Relaxed structures from a DFT study of a free-standing (100) film of 6 cation layers cut from polar orthorhombic (Pca21) HfO2; polar axis c, 1×2 cell, bare, doped with 1 Mg for Hf and 1 O vacancy per 51 Å² cell

They can include metastable forms, forms that only their symmetry keeps from distorting, and reference structures, such as a clean host or a free molecule. Many lattices were held, and may come from another functional. Learned potentials proposed many of the starting structures, and made any amorphous part.

A film (23 Hf, 1 Mg and 47 O atoms), relaxed in r2SCAN+rVV10:
71
Lattice="5.0147 0 0 0 10.0762 0 0 0 29.3" pbc="T T F"
O 2.473 2.435 7.017
O 2.475 7.476 7.018
O 0.024 0.092 7.209
O 0.024 5.131 7.207
Hf 1.289 3.717 7.951
Hf 1.289 8.755 7.952
Hf 3.713 1.267 8.129
Hf 3.714 6.305 8.129
O 4.787 2.821 8.825
O 4.79 7.857 8.827
O 2.401 4.981 9.059
O 2.401 10.02 9.062
O 2.377 2.479 9.603
O 2.38 7.516 9.604
O 4.757 0.382 9.928
O 4.757 5.419 9.926
Hf 3.693 3.743 10.532
Hf 3.695 8.782 10.534
Hf 1.309 1.243 10.845
Hf 1.305 6.283 10.844
O 0.301 2.966 11.441
O 0.304 8.009 11.442
O 2.66 5.006 11.821
O 2.665 10.044 11.823
O 2.678 2.494 12.169
O 2.679 7.533 12.172
O 0.315 0.474 12.599
O 0.308 5.511 12.594
Hf 1.329 3.749 13.161
Hf 1.335 8.786 13.166
Hf 3.683 1.239 13.483
Hf 3.675 6.272 13.486
O 4.684 3.008 14.054
O 4.694 8.039 14.054
O 2.324 5.013 14.494
O 2.337 10.051 14.493
O 2.321 2.497 14.771
O 2.331 7.532 14.783
O 4.693 0.487 15.226
O 4.683 5.532 15.22
Hf 3.675 3.754 15.787
Hf 3.699 8.791 15.785
Hf 1.333 1.234 16.108
Hf 1.306 6.283 16.121
O 0.315 2.988 16.674
O 0.343 8.063 16.686
O 2.662 5.022 17.105
O 2.693 10.069 17.106
O 2.709 2.497 17.406
O 2.714 7.556 17.439
O 0.264 5.461 17.811
O 0.335 0.503 17.874
Hf 1.313 3.712 18.403
Hf 1.422 8.891 18.413
Hf 3.648 6.211 18.71
Hf 3.682 1.273 18.822
O 4.918 7.863 19.339
O 4.759 2.945 19.438
O 2.209 5.081 19.626
O 2.544 9.942 19.723
O 2.309 2.528 20.082
O 2.498 7.505 20.182
O 4.85 0.389 20.486
O 4.594 5.454 20.479
Hf 4.008 8.754 20.864
Mg 0.726 1.957 21.049
Hf 3.451 3.913 21.173
Hf 1.212 6.307 21.216
O 0.175 7.793 22.099
O 4.629 2.903 22.242
O 2.232 5.066 22.283

A film (23 Hf, 1 Mg and 47 O atoms), relaxed in r2SCAN+rVV10:
71
Lattice="5.0147 0 0 0 10.0762 0 0 0 29.2" pbc="T T F"
O 2.46 2.454 6.981
O 2.468 7.508 7
O 0.01 0.111 7.182
O 0.016 5.159 7.173
Hf 1.278 3.74 7.914
Hf 1.277 8.782 7.931
Hf 3.699 1.291 8.098
Hf 3.71 6.329 8.102
O 4.775 2.844 8.787
O 4.785 7.879 8.816
O 2.399 5.002 9.012
O 2.389 10.045 9.039
O 2.364 2.502 9.565
O 2.373 7.54 9.591
O 4.747 0.404 9.9
O 4.754 5.438 9.891
Hf 3.679 3.769 10.496
Hf 3.683 8.812 10.513
Hf 1.298 1.271 10.814
Hf 1.284 6.314 10.822
O 0.29 2.991 11.405
O 0.279 8.032 11.439
O 2.639 5.035 11.769
O 2.651 10.073 11.799
O 2.673 2.523 12.127
O 2.659 7.565 12.174
O 0.3 0.498 12.575
O 0.285 5.534 12.563
Hf 1.323 3.782 13.12
Hf 1.317 8.816 13.155
Hf 3.664 1.265 13.45
Hf 3.677 6.315 13.472
O 4.678 3.029 14.02
O 4.7 8.063 14.078
O 2.338 5.046 14.433
O 2.316 0.003 14.465
O 2.296 2.535 14.709
O 2.332 7.561 14.813
O 4.659 0.496 15.205
O 4.702 5.574 15.2
Hf 3.653 3.819 15.721
Hf 3.695 8.798 15.819
Hf 1.314 1.244 16.024
Hf 1.281 6.368 16.166
O 0.225 2.948 16.659
O 0.323 8.111 16.772
O 2.674 0.033 17.063
O 2.632 5.066 17.062
O 2.646 2.558 17.268
O 2.698 7.597 17.535
O 0.397 0.548 17.846
O 0.217 5.418 17.777
Hf 1.283 3.727 18.343
Hf 3.683 1.357 18.546
Hf 1.437 9.013 18.597
Hf 3.656 6.217 18.735
O 4.798 2.826 19.397
O 0.083 7.639 19.41
O 2.246 5.03 19.588
O 3.03 9.884 19.596
O 2.306 2.454 19.903
O 2.637 7.449 20.321
O 0.566 9.979 20.39
O 4.654 5.27 20.475
Mg 0.786 1.735 20.91
Hf 4.226 8.644 20.901
Hf 3.481 3.727 21.091
Hf 1.272 6.167 21.208
O 4.482 2.446 22.073
O 2.213 4.8 22.219
O 0.214 7.563 22.181

A film (23 Hf, 1 Mg and 47 O atoms), relaxed in r2SCAN+rVV10:
71
Lattice="5.0147 0 0 0 10.0762 0 0 0 29.5" pbc="T T F"
O 2.669 1.635 7.016
O 2.67 6.675 7.003
O 0.194 4.352 7.247
O 0.196 9.396 7.251
Hf 1.414 2.871 7.922
Hf 1.417 7.909 7.915
Hf 3.888 0.501 8.165
Hf 3.885 5.537 8.156
O 2.655 4.093 8.77
O 2.655 9.131 8.77
O 4.979 2.045 9.091
O 4.978 7.084 9.08
O 2.451 1.684 9.632
O 2.451 6.72 9.612
O 4.777 4.711 9.997
O 4.778 9.751 10.008
Hf 3.572 3.15 10.533
Hf 3.57 8.184 10.523
Hf 1.054 0.897 10.919
Hf 1.059 5.929 10.905
O 2.28 4.388 11.412
O 2.285 9.433 11.414
O 5.014 2.456 11.865
O 0.004 7.493 11.853
O 2.536 7.05 12.218
O 2.535 2.013 12.257
O 0.236 0.081 12.725
O 0.239 5.111 12.704
Hf 1.453 3.538 13.197
Hf 1.46 8.577 13.178
Hf 3.963 1.334 13.614
Hf 3.956 6.356 13.582
O 2.748 4.787 14.06
O 2.743 9.841 14.076
O 0.008 7.915 14.549
O 0.01 2.877 14.569
O 2.485 7.453 14.841
O 2.481 2.418 14.92
O 4.785 0.505 15.417
O 4.756 5.541 15.372
Hf 3.569 8.993 15.823
Hf 3.551 3.965 15.869
Hf 1.066 6.77 16.236
Hf 1.046 1.765 16.308
O 2.231 5.184 16.716
O 2.309 0.213 16.756
O 4.991 3.299 17.229
O 0.03 8.361 17.215
O 2.573 7.874 17.453
O 2.512 2.843 17.62
O 0.225 5.951 17.993
O 0.237 0.958 18.162
Hf 1.353 4.342 18.542
Hf 1.518 9.429 18.475
Hf 4.023 7.265 18.858
Hf 3.916 2.205 19.058
O 2.686 5.702 19.305
O 2.58 0.711 19.546
O 4.849 3.84 19.818
O 0.089 8.784 19.832
O 2.579 8.262 20.048
O 2.361 3.291 20.361
O 4.828 6.402 20.669
O 4.583 1.42 20.967
Mg 1.48 1.559 21.042
Hf 3.401 5.004 20.975
Hf 3.722 9.69 21.226
Hf 1.145 7.747 21.541
O 1.92 9.862 21.995
O 2.228 6.127 22.104
O 4.614 8.496 22.497

A film (23 Hf, 1 Mg and 47 O atoms), relaxed in r2SCAN+rVV10:
71
Lattice="5.0147 0 0 0 10.0762 0 0 0 29.3" pbc="T T F"
O 2.47 2.336 7.001
O 2.447 7.333 6.999
O 5.013 4.995 7.202
O 0.012 10.048 7.155
Hf 1.275 3.597 7.946
Hf 1.265 8.633 7.914
Hf 3.71 1.143 8.093
Hf 3.692 6.179 8.117
O 4.793 2.68 8.84
O 4.767 7.734 8.793
O 2.402 9.892 8.987
O 2.383 4.86 9.062
O 2.372 2.357 9.588
O 2.356 7.393 9.592
O 4.76 0.233 9.863
O 4.746 5.292 9.924
Hf 3.671 3.629 10.529
Hf 3.677 8.662 10.5
Hf 1.265 1.138 10.804
Hf 1.295 6.16 10.841
O 0.27 7.864 11.421
O 0.257 2.84 11.473
O 2.615 9.933 11.727
O 2.642 4.888 11.828
O 2.645 2.394 12.156
O 2.665 7.41 12.178
O 0.251 0.315 12.518
O 0.288 5.39 12.607
Hf 1.298 8.668 13.126
Hf 1.32 3.648 13.172
Hf 3.667 1.127 13.422
Hf 3.68 6.174 13.514
O 4.721 2.841 14.12
O 4.689 7.903 14.077
O 2.323 9.961 14.343
O 2.339 4.91 14.525
O 2.296 2.408 14.749
O 2.288 7.444 14.788
O 4.667 0.343 15.14
O 4.731 5.355 15.262
Hf 3.66 3.608 15.8
Hf 3.61 8.741 15.76
Hf 1.228 1.205 16.06
Hf 1.341 6.17 16.148
O 0.017 7.699 16.821
O 0.163 2.81 16.886
O 2.394 9.902 16.883
O 2.831 4.973 17.162
O 2.678 2.383 17.373
O 2.494 7.548 17.398
O 0.087 0.297 17.699
O 0.577 5.471 17.997
Mg 1.448 3.728 18.17
Hf 3.893 6.395 18.345
Hf 1.336 8.946 18.45
Hf 3.987 1.599 18.736
O 2.556 0.236 19.438
O 4.75 7.951 19.389
O 0.416 2.867 19.603
O 2.187 7.806 20.142
O 3.985 5.578 20.195
O 5.014 0.322 20.313
O 2.978 2.668 20.363
Hf 0.634 6.735 20.932
Hf 3.608 9.093 20.998
Hf 1.517 1.408 21.121
Hf 4.55 3.778 21.165
O 1.079 4.99 21.643
O 4.677 7.864 22.132
O 2.511 0.107 22.173
O 0.321 2.403 22.301

A film (23 Hf, 1 Mg and 47 O atoms), relaxed in r2SCAN+rVV10:
71
Lattice="5.0147 0 0 0 10.0762 0 0 0 29.2" pbc="T T F"
O 2.522 2.372 6.994
O 2.509 7.381 6.995
O 0.064 0.01 7.158
O 0.058 5.04 7.189
Hf 1.33 3.638 7.937
Hf 1.324 8.675 7.914
Hf 3.761 1.184 8.09
Hf 3.753 6.221 8.108
O 4.842 2.725 8.822
O 4.828 7.774 8.794
O 2.44 4.904 9.049
O 2.449 9.938 8.998
O 2.421 2.401 9.579
O 2.417 7.438 9.587
O 4.807 0.28 9.869
O 4.805 5.33 9.909
Hf 3.726 3.668 10.518
Hf 3.736 8.701 10.502
Hf 1.328 1.171 10.801
Hf 1.356 6.196 10.827
O 0.33 7.902 11.421
O 0.315 2.876 11.456
O 2.675 9.967 11.742
O 2.7 4.923 11.814
O 2.698 2.426 12.145
O 2.725 7.448 12.172
O 0.313 0.358 12.523
O 0.346 5.426 12.579
Hf 1.357 8.703 13.125
Hf 1.361 3.678 13.157
Hf 3.716 1.162 13.424
Hf 3.752 6.208 13.501
O 4.754 2.876 14.096
O 4.75 7.939 14.084
O 2.375 9.984 14.375
O 2.399 4.947 14.502
O 2.33 2.438 14.727
O 2.351 7.481 14.781
O 4.726 0.361 15.136
O 4.823 5.372 15.21
Hf 3.683 3.665 15.794
Hf 3.662 8.778 15.754
Hf 1.273 1.247 16.057
Hf 1.439 6.16 16.126
O 0.096 7.712 16.832
O 0.098 2.752 16.856
O 2.549 10.033 16.943
O 2.976 5.089 17.132
O 2.572 2.512 17.325
O 2.593 7.605 17.377
O 0.153 0.299 17.732
O 0.653 5.435 17.906
Mg 1.238 3.613 18.349
Hf 4.048 6.473 18.31
Hf 1.383 8.912 18.427
Hf 3.779 1.477 18.592
O 2.43 0.204 19.481
O 4.862 7.982 19.453
O 4.844 2.911 19.566
O 2.357 2.798 20.057
O 4.383 5.581 20.183
O 2.277 7.792 20.153
O 4.764 0.44 20.405
Hf 0.796 6.752 21.049
Hf 3.618 3.97 21.06
Hf 3.447 9.207 21.119
Hf 1.028 1.696 21.174
O 2.019 5.212 21.562
O 2.249 0.387 22.097
O 4.69 7.945 22.128
O 4.815 2.887 22.206

A film (23 Hf, 1 Mg and 47 O atoms), relaxed in r2SCAN+rVV10:
71
Lattice="5.0147 0 0 0 10.0762 0 0 0 29.2" pbc="T T F"
O 2.564 2.295 7.009
O 2.567 7.339 7.004
O 0.115 4.991 7.192
O 0.114 10.029 7.204
Hf 1.378 3.578 7.939
Hf 1.381 8.615 7.943
Hf 3.804 1.127 8.124
Hf 3.805 6.165 8.115
O 4.877 2.683 8.813
O 4.88 7.717 8.816
O 2.49 4.842 9.045
O 2.49 9.88 9.057
O 2.468 2.338 9.596
O 2.468 7.377 9.586
O 4.847 0.245 9.927
O 4.847 5.278 9.909
Hf 3.787 3.602 10.521
Hf 3.781 8.642 10.523
Hf 1.406 1.1 10.841
Hf 1.397 6.142 10.827
O 0.397 2.827 11.427
O 0.393 7.87 11.431
O 2.75 4.863 11.804
O 2.755 9.9 11.823
O 2.765 7.393 12.148
O 2.776 2.347 12.166
O 0.41 0.344 12.605
O 0.397 5.368 12.57
Hf 1.418 3.598 13.147
Hf 1.42 8.65 13.149
Hf 3.785 1.108 13.502
Hf 3.767 6.131 13.455
O 4.775 2.872 14.045
O 4.77 7.908 14.036
O 2.397 4.882 14.464
O 2.429 9.914 14.508
O 2.389 7.402 14.74
O 2.412 2.36 14.768
O 4.753 5.384 15.182
O 4.794 0.361 15.271
Hf 3.762 3.598 15.798
Hf 3.738 8.677 15.752
Hf 1.41 6.099 16.038
Hf 1.47 1.116 16.177
O 0.362 2.814 16.7
O 0.361 7.866 16.667
O 2.735 4.888 17.056
O 2.837 9.888 17.181
O 2.728 2.406 17.406
O 2.742 7.392 17.357
O 0.324 5.283 17.723
O 0.58 0.372 17.955
Hf 1.348 8.671 18.262
Mg 3.945 1.268 18.422
Hf 1.405 3.648 18.432
Hf 3.794 6.139 18.588
O 4.922 7.684 19.314
O 4.825 2.817 19.354
O 2.238 5.262 19.563
O 2.246 8.154 20.152
O 4.204 0.462 20.309
O 2.126 2.847 20.343
O 4.576 5.455 20.492
Hf 0.501 1.868 21.069
Hf 0.811 6.862 21.106
Hf 3.139 4.329 21.29
Hf 3.244 9.307 21.412
O 1.737 0.422 21.898
O 4.637 8.042 22.142
O 4.445 3.047 22.184
O 2.016 5.68 22.196

A film (23 Hf, 1 Mg and 47 O atoms), relaxed in r2SCAN+rVV10:
71
Lattice="5.0147 0 0 0 10.0762 0 0 0 29.2" pbc="T T F"
O 2.58 2.519 7.008
O 2.602 7.586 6.993
O 0.132 5.201 7.131
O 0.122 0.161 7.183
Hf 1.388 3.811 7.921
Hf 1.404 8.849 7.935
Hf 3.826 1.35 8.107
Hf 3.846 6.387 8.072
O 4.912 2.883 8.822
O 4.943 7.905 8.839
O 2.522 0.036 9.035
O 2.535 5.076 8.971
O 2.486 2.573 9.608
O 2.512 7.616 9.582
O 4.909 5.443 9.821
O 4.897 0.437 9.894
Hf 3.816 3.833 10.506
Hf 3.799 8.883 10.526
Hf 1.409 1.336 10.84
Hf 1.39 6.386 10.768
O 0.366 3.001 11.497
O 0.335 8.03 11.489
O 2.725 5.104 11.697
O 2.76 0.066 11.792
O 2.8 2.607 12.188
O 2.732 7.63 12.166
O 0.35 5.532 12.448
O 0.38 0.488 12.556
Hf 1.461 3.9 13.128
Hf 1.406 8.862 13.192
Hf 3.841 6.435 13.422
Hf 3.805 1.306 13.468
O 4.808 8.086 14.159
O 0.127 2.807 14.273
O 2.379 0.151 14.417
O 2.519 5.171 14.352
O 2.649 2.69 14.725
O 2.393 7.698 14.81
O 4.967 5.384 14.946
O 4.72 0.46 15.254
Hf 1.317 1.584 15.798
Hf 3.87 3.92 15.863
Hf 1.402 6.334 15.984
Hf 3.666 8.959 15.984
O 0.066 7.667 16.777
O 2.862 5.305 16.859
O 2.132 0.148 17.005
O 4.951 2.565 16.98
O 2.397 2.77 17.302
O 0.267 5.09 17.504
O 2.582 7.654 17.464
O 4.413 9.78 17.885
Mg 3.616 1.441 18.073
Hf 1.123 8.896 18.256
Hf 3.808 6.262 18.467
Hf 1.055 3.566 18.637
O 2.498 4.932 19.364
O 0.347 7.337 19.362
O 4.621 2.302 19.545
O 4.993 4.9 20.122
O 1.066 9.702 20.117
O 2.938 7.376 20.196
O 2.067 2.507 20.258
Hf 1.453 6.146 20.93
Hf 4.455 8.518 20.915
Hf 3.524 3.757 21.014
Hf 0.506 1.413 21.106
O 4.013 0.189 21.641
O 2.485 4.991 22.099
O 0.425 7.378 22.095
O 4.763 2.833 22.207

A film (23 Hf, 1 Mg and 47 O atoms), relaxed in r2SCAN+rVV10:
71
Lattice="5.0147 0 0 0 10.0762 0 0 0 29.2" pbc="T T F"
O 4.902 0.353 7.014
O 2.341 2.733 7.019
O 4.991 5.44 7.186
O 2.522 7.886 7.4
Hf 3.628 1.56 8.014
Hf 1.194 4.071 7.992
Hf 1.166 9.255 7.999
Hf 3.776 6.6 8.309
O 4.768 2.984 8.762
O 0.133 7.93 9.003
O 2.563 0.142 9.106
O 2.437 5.232 9.092
O 0.069 0.412 9.613
O 2.42 2.662 9.607
O 4.919 5.365 9.799
O 2.953 7.502 10.256
Hf 3.757 3.859 10.564
Hf 4.124 9.083 10.719
Hf 1.47 1.287 10.821
Hf 1.338 6.346 10.791
O 0.333 2.966 11.372
O 0.576 7.998 11.566
O 2.675 10.006 11.845
O 2.733 5.195 11.856
O 2.7 2.536 12.156
O 0.135 0.416 12.27
O 0.318 5.45 12.483
Hf 1.291 3.725 13.143
Mg 1.12 8.951 13.261
Hf 3.622 1.137 13.449
Hf 3.752 6.183 13.559
O 4.499 8.009 13.888
O 4.69 2.917 13.995
O 2.329 4.907 14.489
O 2.269 9.998 14.482
O 2.273 7.392 14.648
O 2.315 2.41 14.731
O 4.685 0.386 15.091
O 4.713 5.402 15.136
Hf 3.602 8.706 15.647
Hf 3.65 3.629 15.754
Hf 1.319 1.116 16.037
Hf 1.35 6.197 16.055
O 0.303 2.902 16.61
O 0.272 7.952 16.553
O 2.671 9.964 17.048
O 2.693 4.929 17.052
O 2.651 2.399 17.383
O 2.625 7.43 17.361
O 0.278 0.363 17.749
O 0.292 5.401 17.759
Hf 1.265 8.712 18.328
Hf 1.277 3.666 18.361
Hf 3.661 1.113 18.672
Hf 3.67 6.163 18.668
O 4.734 2.797 19.273
O 4.723 7.851 19.252
O 2.356 4.893 19.604
O 2.334 9.927 19.599
O 2.379 2.355 20.142
O 2.379 7.389 20.135
O 4.75 0.204 20.371
O 4.767 5.238 20.366
Hf 3.692 3.682 21.069
Hf 3.682 8.72 21.064
Hf 1.262 1.09 21.245
Hf 1.27 6.128 21.247
O 0.004 2.51 21.989
O 0 7.548 21.977
O 2.457 4.853 22.186
O 2.447 9.889 22.182

A film (23 Hf, 1 Mg and 47 O atoms), relaxed in r2SCAN+rVV10:
71
Lattice="5.0147 0 0 0 10.0762 0 0 0 29.1" pbc="T T F"
O 4.792 4.959 7.031
O 4.712 10.057 6.983
O 2.081 7.438 7.083
O 2.227 2.579 7.288
Hf 3.493 6.212 7.885
Hf 3.51 1.173 7.99
Hf 0.907 8.764 8.018
Hf 0.959 3.808 8.192
O 4.405 7.689 8.76
O 2.028 0.167 8.908
O 4.59 2.551 8.981
O 2.313 5.113 9.088
O 4.545 0.008 9.583
O 4.824 5.11 9.593
O 1.861 7.77 9.74
O 1.923 2.765 10.145
Hf 0.836 1.13 10.617
Hf 3.592 3.878 10.64
Hf 3.401 8.752 10.628
Hf 1.073 6.194 10.786
O 4.541 7.317 11.431
O 2.259 0.075 11.64
O 4.357 2.287 11.602
O 2.369 4.975 11.838
O 4.849 4.935 12.183
O 4.85 9.914 12.169
O 2.184 7.507 12.256
Hf 3.684 6.302 13.202
Hf 1.293 8.991 13.313
Hf 4.124 1.346 13.417
Mg 1.184 4.184 13.407
O 0.827 2.309 13.827
O 4.783 7.81 14.05
O 2.673 0.093 14.274
O 2.516 5.146 14.509
O 3.197 2.549 14.81
O 4.996 5.326 14.777
O 2.358 7.716 14.804
O 0.164 0.146 14.859
Hf 1.556 1.503 15.71
Hf 3.766 8.875 15.695
Hf 3.819 4.107 15.923
Hf 1.318 6.384 15.911
O 0.526 3.112 16.426
O 0.281 7.994 16.666
O 2.801 0.198 16.857
O 2.591 5.272 17.051
O 2.799 2.71 17.381
O 2.718 7.754 17.448
O 0.378 0.596 17.475
O 0.088 5.375 17.501
Hf 1.311 9.044 18.248
Hf 1.358 3.879 18.295
Hf 3.8 1.306 18.513
Hf 3.743 6.424 18.649
O 4.891 2.915 19.192
O 0.016 7.9 19.286
O 2.463 5.078 19.535
O 2.596 10.048 19.475
O 0.037 0.277 20.121
O 2.532 2.509 20.062
O 4.931 5.356 20.264
O 2.684 7.493 20.267
Hf 3.843 3.82 20.986
Hf 3.937 8.88 21.023
Hf 1.443 1.241 21.139
Hf 1.422 6.268 21.205
O 0.131 2.595 21.887
O 0.219 7.711 21.987
O 2.7 0.029 22.075
O 2.593 4.948 22.117

A film (23 Hf, 1 Mg and 47 O atoms), relaxed in r2SCAN+rVV10:
71
Lattice="5.0147 0 0 0 10.0762 0 0 0 29.2" pbc="T T F"
O 2.339 2.458 7.026
O 2.347 7.494 7.016
O 4.907 0.115 7.226
O 4.909 5.152 7.212
Hf 1.152 3.735 7.961
Hf 1.162 8.771 7.955
Hf 3.577 1.288 8.14
Hf 3.585 6.326 8.133
O 4.645 2.846 8.84
O 4.658 7.881 8.84
O 2.273 4.999 9.059
O 2.277 10.031 9.058
O 2.227 2.494 9.614
O 2.245 7.54 9.6
O 4.63 5.438 9.926
O 4.618 0.417 9.951
Hf 3.551 3.763 10.535
Hf 3.555 8.812 10.535
Hf 1.167 6.313 10.841
Hf 1.146 1.293 10.882
O 0.16 3.012 11.469
O 0.173 8.042 11.455
O 2.502 0.005 11.833
O 2.541 5.052 11.814
O 2.552 2.539 12.174
O 2.587 7.583 12.152
O 0.191 5.548 12.588
O 0.145 0.518 12.658
Hf 1.236 8.849 13.141
Hf 1.207 3.772 13.185
Hf 3.547 6.281 13.45
Hf 3.491 1.294 13.569
O 4.59 3.02 14.132
O 4.622 8.049 14.114
O 2.216 5.069 14.454
O 2.154 10.053 14.545
O 2.214 7.571 14.706
O 2.173 2.583 14.753
O 4.599 5.536 15.189
O 4.37 0.596 15.354
Hf 3.612 8.851 15.651
Hf 3.532 3.785 15.79
Mg 1.012 1.546 15.959
Hf 1.179 6.376 16.038
O 5.013 7.941 16.864
O 0.03 3.051 16.973
O 2.627 5.248 16.986
O 2.493 7.905 17.292
O 2.577 2.638 17.431
O 0.535 0.514 17.614
O 0.328 5.569 17.824
Hf 4.063 1.66 18.433
Hf 3.754 6.64 18.4
Hf 1.457 4.035 18.537
Hf 1.279 9.041 18.548
O 3.003 0.008 18.97
O 2.923 5.148 19.478
O 0.009 7.77 19.504
O 0.246 2.751 19.59
O 2.536 7.764 20.076
O 0.356 0.172 20.222
O 2.737 2.68 20.175
O 0.405 5.146 20.422
Hf 3.928 9.037 20.96
Hf 1.35 1.614 21.176
Hf 3.923 4.064 21.153
Hf 1.396 6.587 21.258
O 2.706 0.261 21.845
O 2.754 5.37 22.123
O 0.084 7.845 22.091
O 0.107 2.772 22.184

A film (23 Hf, 1 Mg and 47 O atoms), relaxed in r2SCAN+rVV10:
71
Lattice="5.0147 0 0 0 10.0762 0 0 0 29.3" pbc="T T F"
O 4.829 0.793 7.044
O 4.88 5.925 6.998
O 2.295 3.14 7.206
O 2.331 8.231 7.293
Hf 1.099 4.646 7.885
Hf 1.076 9.67 7.981
Hf 3.609 1.974 8.15
Hf 3.659 7.026 8.173
O 4.851 3.424 8.729
O 4.897 8.438 8.899
O 2.574 5.476 8.988
O 2.522 0.444 9.129
O 0.076 5.829 9.599
O 0.023 0.803 9.662
O 2.692 2.833 9.944
O 2.709 7.865 10.059
Hf 3.932 4.363 10.472
Hf 3.902 9.446 10.595
Hf 1.428 1.618 10.922
Hf 1.36 6.709 10.936
O 0.192 3.135 11.416
O 0.054 8.135 11.58
O 2.511 5.179 11.755
O 2.427 0.036 11.91
O 4.996 5.475 12.143
O 4.938 0.498 12.284
O 2.331 2.519 12.621
O 2.057 7.427 12.904
Hf 1.069 4.03 13.198
Hf 0.952 9.08 13.329
Hf 3.641 6.248 13.402
Hf 3.525 1.249 13.632
O 4.803 2.793 14.098
O 4.437 7.917 14.196
O 2.472 4.99 14.461
O 2.433 9.826 14.603
O 4.966 5.228 14.738
O 4.992 0.218 14.961
O 2.586 2.306 15.222
Hf 3.9 3.802 15.823
Mg 1.301 5.864 16.053
Hf 4.107 8.743 16.086
Hf 1.444 1.033 16.245
O 0.78 7.724 16.432
O 0.079 2.446 16.819
O 2.535 4.695 17.092
O 2.738 9.838 17.176
O 3.123 7.33 17.347
O 0.011 4.893 17.37
O 0.159 9.844 17.676
O 2.456 2.11 17.859
Hf 1.538 8.347 18.304
Hf 1.145 3.512 18.427
Hf 3.7 5.813 18.597
Hf 3.713 0.861 18.839
O 0.313 7.005 19.127
O 0.164 2.113 19.513
O 2.408 4.586 19.619
O 2.321 9.675 19.688
O 4.886 4.696 20.128
O 2.67 7.164 20.062
O 2.698 2.027 20.535
O 4.732 9.868 20.485
Hf 1.186 6.022 20.971
Hf 1.122 1.025 21.267
Hf 3.641 3.58 21.292
Hf 3.486 8.601 21.286
O 4.942 7.268 21.872
O 2.405 4.902 22.14
O 0.028 2.425 22.182
O 2.234 9.737 22.302
